Simulation summary

According to HSE06, Ga₅AlAs₄Sb₂ in No. 156 (remark: doubtful: it includes the strain energy of another functional's geometry) has a formation energy of -0.37 eV per atom. At the PBEsol level, WCoIr in No. 44 shows a density of states within about 0.2 eV of the Fermi level of 1.055 states/eV per atom, a mean Fermi velocity of 3.164 10⁵ m/s, a spin polarisation near the Fermi level of -25.53 %, a shear modulus (Hill average) of 149.2 GPa, a Young's modulus (Hill average) of 387.3 GPa and a largest spin moment on one atom of 0.784 μB. According to HSE06, NaSrZnBi in F-43m has a calculated band gap of 0.41 eV. According to optB88-vdW, LaCoPtAs2 in I-4m2 has a density of states within about 0.4 eV of the Fermi level of 0.674 states/eV per atom, a spin polarisation near the Fermi level of -16.59 % and a largest spin moment on one atom of 1.088 μB. At the r2SCAN level, Pd₂CdCu₃ in No. 123 shows a formation energy of -0.10 eV per atom. At the DSH level, scheelite-type CaZnF₄ shows a calculated band gap of 11.48 eV. At the PBEsol level, Mg₂CdZn₃O₆ in No. 156 (-0.8% biaxial strain in the (10-10) plane) (remark: without LO-TO splitting) shows a highest zone-center phonon of 612 cm⁻¹. According to r2SCAN, Ti₂Nb₂Ru in No. 166 has a lowest optical phonon at the zone centre (negative if imaginary) of 159.9 cm⁻¹. According to optB88-vdW, MgIn₂Sc₃Cu₆ in No. 71 (remark: doubtful: it includes the strain energy of another functional's geometry) has an energy of mixing from MgScCu2 and InScCu2 in the Fm-3m structure of -0.020 meV/atom. At the r2SCAN level, CoSnSi in No. 11 shows a formation energy of -0.05 eV per atom. According to SevenNet-l3i5 (machine-learned potential), ScAl₃N₄ in No. 156 (-1% biaxial strain in the (0001) plane) has a volume of 11.5 Å³ per atom. According to PBEsol, Cs2Ac2SeS3 in Pm (+0.8% uniaxial strain along [100]) has a volume of 34.8 Å³ per atom.